PBEsol ΔSCF on r²SCAN+rVV10 geometries gives a Cl atom (bonded to Si, and to Ti of the surface; one of 2 alike) of intact adsorbed SiHCl3 on pristine (101) facet of anatase TiO$_2$ (surface coverage 0.86 nm⁻²) (remark: not checked against measurements; at best metastable, as a reacted form is lower) a chemical shift ΔE$_b$ of the chlorine 2p3/2 binding energy relative to chlorine bonded to silicon in SiHCl$_3$ vapour of -0.69 eV.
r²SCAN ΔSCF on r²SCAN+rVV10 geometries predicts that a Cl atom (in Cl3Zr; bonded to Zr; one of 2 alike) of the adsorbed product of the step O-H* + ZrCl4 → O-ZrCl3* + HCl on a-HfO$_2$ with OH coverage of 6.7 nm⁻² (surface coverage 0.84 nm⁻²) (remark: not checked against measurements; one small patch, and a learned potential made the glass; the product may have lower forms) has a chemical shift ΔE$_b$ of the chlorine 2p3/2 binding energy relative to chlorine bonded to zirconium in ZrCl$_4$ vapour of -2.96 eV, an initial-state contribution to the Cl 2p3/2 core-level shift relative to Cl bonded to Zr in gas-phase ZrCl$_4$ of -2.13 eV and a final-state contribution to the Cl 2p3/2 core-level shift relative to Cl bonded to Zr in gas-phase ZrCl$_4$ of -0.83 eV.
PBEsol ΔSCF on r²SCAN+rVV10 geometries gives a Cl atom (in ClH2Si; bonded to Si) of reacted SiH2Cl2 (split into ClH2Si (on O) and Cl (on In)) on clean In$_2$O$_3$(111) (bixbyite, space group Ia-3) (surface coverage 0.56 nm⁻²) (remark: not checked against measurements; other products may be lower) a chemical shift ΔE$_b$ of the chlorine 2p3/2 binding energy relative to chlorine bonded to silicon in SiH$_2$Cl$_2$ vapour of -0.82 eV.
PBEsol ΔSCF on r²SCAN+rVV10 geometries predicts that a Cl atom (bonded to Mo) of intact adsorbed MoOCl4 on pristine CoSi$_2$(111) terminated by a complete Si–Co–Si triple layer (surface coverage 0.91 nm⁻²) (remark: not checked against measurements; partly dissociated, with a bond stretched by over 18%; at best metastable, as a reacted form is lower; a charge-transfer final state, so the main line may lie higher) has a BE(Cl 2p3/2) + Φ(adsorbate-free surface) − BE(Cl 2p3/2, Cl bonded to Mo in MoOCl$_4$ gas) of -2.88 eV.